{"compound": "Cs₂KMnCl₆", "space_group": "I4/mmm, #139", "method": "r2SCAN+U+rVV10", "remark": "the magnetic order is undecided", "largest atomic moment [μB]": 3.75, "magnetisation [T]": 0.15, "lead of parallel spins over the best other order [meV per magnetic atom]": 0.0}